{"compound": "SbB3N4", "space_group": "Pmm2", "method": "vdW-DF", "density of states N(E) averaged over approximately EF ± 0.2 eV [states/eV per atom]": 0.211}
{"compound": "AlB3N3P", "space_group": "Cm", "method": "LDA", "shortest bond length from N to its first coordination sphere [Å]": 1.480, "maximum first-shell N–neighbour separation r_max [Å]": 1.618}
{"compound": "TaVN2", "space_group": "P-6m2", "system": "+2.4% biaxial strain in the (10-10) plane, other dimensions held", "method": "PBE", "computed electronic band gap [eV]": 0.00}
{"compound": "RuNbO4", "space_group": "Cmmm", "system": "+1.2% uniaxial strain along [010]", "method": "PBEsol", "average volume per atom [Å3/atom]": 11.1}
{"compound": "KIn2Ga", "space_group": "F-43m", "method": "PET-MAD-S 1.6 (machine-learned potential)", "average volume per atom [Å3/atom]": 26.8}
{"compound": "Pd3Cd3Sb2", "space_group": "Pm", "method": "PBEsol", "average volume per atom [Å3/atom]": 19.2}
{"compound": "ordered Hf0.5Ti0.5Se2", "space_group": "Pc", "method": "SevenNet-0 (machine-learned potential)", "remark": "without LO-TO splitting", "highest-frequency Γ mode without LO–TO splitting [cm-1]": 230}
{"compound": "Ba2VO3F", "space_group": "P4/nmm", "method": "r2SCAN", "computed E_CBM − E_VBM over the mesh k-points only (may exceed the true Eg, taken as 0 if below 0.1 eV) [eV]": 0.00}
{"compound": "Ba2ZrTiO6", "space_group": "P4/mmm", "method": "LAK", "average electron effective mass [m₀]": 0.65}
{"compound": "Ta3VO10", "space_group": "Pm", "system": "at 10 GPa", "method": "PBEsol", "average volume per atom [Å3/atom]": 12.7}
{"compound": "Sn2CGe", "space_group": "P3m1", "method": "PBEsol", "min. optical phonon freq. at Γ (imag. as negative) [cm-1]": 32.20}
{"compound": "TaVO5", "space_group": "Pm", "method": "r2SCAN", "computed electronic band gap [eV]": 0.85}